Crystal & System & Method & Remark & Em of the F–vacancy complex on Rh sites, ∥ [1̄01] [eV] & Em of the F–vacancy complex on Rh sites, ∥ [12̄1] [eV] & F_i migration barrier, [1̄01] direction [eV] & F_i migration barrier, [12̄1] direction [eV] \\
\hline
F diffusion along the coincidence interface of Rh(111) with TiN(001) & periodic interface cell with 16:11 surface cells, 4.3° between the lattices, TiN strain 2.4% × -0.8% & r2SCAN & this method missed its lab check; an idealized interface & 1.69 & 1.69 & 1.05 & 1.05 \\